Compound	Symmetry	Case	Functional	Remark	Result
Y5Ge3	P63/mcm	r2SCAN structure	HSE06 + Boltzmann transport with a constant mean free path	the same calculation in r2SCAN missed its lab check	295 K ordinary Hall coeff. (low field, B along a, − for electrons, + for holes) -12.8 ×10⁻¹⁰ m³/C; weak-field ordinary Hall constant at 295 K for a c-axis field (positive if hole-like) -19.4 ×10⁻¹⁰ m³/C; ordinary ⟨RH⟩ (295 K, B → 0, orientation average) -15.0 ×10⁻¹⁰ m³/C
orthorhombic Lu7Te	No. 63	r2SCAN structure, axes a < b < c	r2SCAN + Boltzmann transport with a constant mean free path	this method missed its lab check; a lower, magnetic state may exist; so anisotropic that a polycrystal's value can lie far from the mean	295 K ordinary Hall coeff. (low field, B along a, − for electrons, + for holes) -20.6 ×10⁻¹⁰ m³/C; low-field Hall coefficient R0 for H ∥ b at T = 295 K -1.94 ×10⁻¹⁰ m³/C; weak-field ordinary Hall constant at 295 K for a c-axis field (positive if hole-like) -4.04 ×10⁻¹⁰ m³/C; ordinary ⟨RH⟩ (295 K, B → 0, orientation average) -8.87 ×10⁻¹⁰ m³/C
ZrRhSn	P-62c	r2SCAN structure	PBEsol + Boltzmann transport with a constant relaxation time	the same calculation in r2SCAN missed its lab check on Hall coefficients for a constant mean free path; so anisotropic that a polycrystal's value can lie far from the mean	295 K ordinary Hall coeff. (low field, B along a, − for electrons, + for holes) -8.06 ×10⁻¹⁰ m³/C; weak-field ordinary Hall constant at 295 K for a c-axis field (positive if hole-like) -1.45 ×10⁻¹⁰ m³/C; ordinary ⟨RH⟩ (295 K, B → 0, orientation average) -5.86 ×10⁻¹⁰ m³/C
tetragonal BaZn2Si2	No. 139	r2SCAN structure	r2SCAN + SOC + Boltzmann transport with a constant relaxation time	the same calculation in r2SCAN missed its lab check on Hall coefficients for a constant mean free path; a component's sign depends on the scattering that is assumed	295 K ordinary Hall coeff. (low field, B along a, − for electrons, + for holes) 5.81 ×10⁻¹⁰ m³/C; weak-field ordinary Hall constant at 295 K for a c-axis field (positive if hole-like) -1.66 ×10⁻¹⁰ m³/C; ordinary ⟨RH⟩ (295 K, B → 0, orientation average) 3.32 ×10⁻¹⁰ m³/C
tetragonal palladous oxide	-	r2SCAN structure	PBEsol + Boltzmann transport with a constant relaxation time	the same calculation in r2SCAN missed its lab check on Hall coefficients for a constant mean free path; it has a gap, or nearly one, in some functional, so may be no metal; the mean Hall coefficient's sign depends on the scattering that is assumed	295 K ordinary Hall coeff. (low field, B along a, − for electrons, + for holes) -14.9 ×10⁻¹⁰ m³/C; weak-field ordinary Hall constant at 295 K for a c-axis field (positive if hole-like) 15.5 ×10⁻¹⁰ m³/C; ordinary ⟨RH⟩ (295 K, B → 0, orientation average) -4.77 ×10⁻¹⁰ m³/C
tetragonal TaSiAs	No. 129	r2SCAN structure	HSE06 + Boltzmann transport with a constant mean free path	the same calculation in r2SCAN missed its lab check; the mean Hall coefficient's sign depends on the scattering that is assumed	295 K ordinary Hall coeff. (low field, B along a, − for electrons, + for holes) 0.754 ×10⁻¹⁰ m³/C; weak-field ordinary Hall constant at 295 K for a c-axis field (positive if hole-like) 12.4 ×10⁻¹⁰ m³/C; ordinary ⟨RH⟩ (295 K, B → 0, orientation average) 4.62 ×10⁻¹⁰ m³/C
tetragonal YRh2Ge2	No. 139	r2SCAN structure	LAK + Boltzmann transport with a constant relaxation time	the same calculation in r2SCAN missed its lab check on Hall coefficients for a constant mean free path; a component's sign depends on the scattering that is assumed	295 K ordinary Hall coeff. (low field, B along a, − for electrons, + for holes) 7.65 ×10⁻¹⁰ m³/C; weak-field ordinary Hall constant at 295 K for a c-axis field (positive if hole-like) 8.11 ×10⁻¹⁰ m³/C; ordinary ⟨RH⟩ (295 K, B → 0, orientation average) 7.80 ×10⁻¹⁰ m³/C
tetragonal Hf2Au	No. 139	-	PBEsol + Boltzmann transport with electron-phonon scattering	the same calculation in r2SCAN missed its lab check on Hall coefficients for a constant mean free path	295 K ordinary Hall coeff. (low field, B along a, − for electrons, + for holes) 13.0 ×10⁻¹⁰ m³/C; weak-field ordinary Hall constant at 295 K for a c-axis field (positive if hole-like) 2.81 ×10⁻¹⁰ m³/C; ordinary ⟨RH⟩ (295 K, B → 0, orientation average) 9.58 ×10⁻¹⁰ m³/C; phonon-limited Hall mobility at 295 K from direction-averaged transport coefficients 35 cm2/V·s